Simulation summary

indium gallium zinc oxide in R3m, cerium incorporated on the zinc sublattice, modeled as ordered, q = +2 defects at 1E20/cm³, no phonon scattering by electrons or holes | PBEsol (partly with r²SCAN force constants) + T-matrix and Boltzmann transport (remark: the same calculation in r2SCAN missed its lab check on dopants that give free carriers; the defect's scattering is probably a little low; the real, disordered material conducts heat much less well) | lattice thermal conductivity at 300 K (perpendicular to c): 15.2 W/(m K) | lattice thermal conductivity at 300 K (along c): 10.3 W/(m K)
4H-silicon carbide, vanadium incorporated on the silicon sublattice adjacent to a native carbon interstitial, 4H polytype, charge 0, spin 1/2, on the quasi-cubic site of Si, about Cs symmetry, nucleus: Si with 4 C at 1.85 to 1.89 Å, 3.33 Å from the atom with the most spin, mean of 2 alike | PBEsol on HSE06 geometries (remark: the isotropic part lacks core polarization) | isotropic ²⁹Si hyperfine coupling a: -84.6 MHz | axial ²⁹Si hyperfine coupling b (A∥ = a + 2b): -8.41 MHz
FE HfO2(001) (Pca2_1) between Si-terminated MoSi2(001) plates with no voltage across them, 8 cation planes thick, tetragonal MoSi2 strained to fit the film, abrupt single-domain model, polarization counted from cubic fluorite | TASK on r²SCAN+rVV10 geometries (remark: not checked against measurements) | out-of-plane electric field in the film (negative if it opposes the polarization): 6.0 MV/cm
SiO2 (amorphous, F coverage 4.1 nm⁻²), etch step (*O)SiF3 + *Si-F → *O-*Si + SiF4(g), where the two that stay were already bonded before the step (SiF4 leaving, with a neighbour's F; once the site has reacted with 1 HF), at the Si atom initially coordinated to three F at 1.56, 1.57 and 1.57 Å and one O at 1.61 Å, breaking the 1.61 Å bond, 1.45 nm² supercell | rev-vdW-DF2//r²SCAN+rVV10 (remark: r2SCAN+rVV10 missed its lab check on barriers; one patch of a glass that a learned potential made; one site of one small amorphous model; the products lie above the transition state; the saddle covers only part of the step; the saddle may be that of another motion; the surface is metastable, as it has a lower form) | activation barrier: 2.68 eV | overall barrier (largest rise from any state to a later one, desorption included): 2.99 eV